Simulation summary

monoclinic Rh2IrGe4 [C2/m] by r2SCAN => real part of the dielectric function at 633 nm 8.9, imaginary part of the dielectric function at 633 nm 18
hexagonal Mg14ZnAl [P-6m2] by r2SCAN => mean atomic volume 21.4 A^3/atom
trigonal LaInMo2O8 [P-3m1] by r²SCAN+U => elastic tensor component C11 54.0 GPa, elastic tensor component C12 31.2 GPa, elastic tensor component C13 18.8 GPa, elastic tensor component C33 36.2 GPa, elastic tensor component C44 7.1 GPa, elastic tensor component C14 -2.7 GPa
tetragonal LaTaRu2 [P4/mmm] by r2SCAN => electron occupation of the 5d subshell per lanthanum atom 2.3, DOS-weighted average of E − E_F over occupied La 5d states -2.14 eV, electron occupation of the 4f subshell per lanthanum atom 0.3, DOS-weighted average of E − E_F over occupied La 4f states -1.38 eV, electron occupation of the 5d subshell per tantalum atom 3.6, DOS-weighted average of E − E_F over occupied Ta 5d states -3.27 eV
tetragonal ordered ScMg0.25Zn0.75 [P4/mmm] by r2SCAN => real part of the dielectric function at 633 nm -3.5, imaginary part of the dielectric function at 633 nm 17
NaYbFeO3 [C2/m] by r²SCAN+U => magnetic moment 0.83 μB per atom
LaYCo2 [Pmc21] by r2SCAN => average QTAIM atomic volume of La 25.8 Å3, average QTAIM atomic volume of Y 19.0 Å3, average QTAIM atomic volume of Co 23.8 Å3
hexagonal MgIrZnSi [P-6m2] by r2SCAN => first-neighbor distance r(Ir–Si) 2.37 angstrom, first-neighbor distance r(Mg–Zn) 2.71 angstrom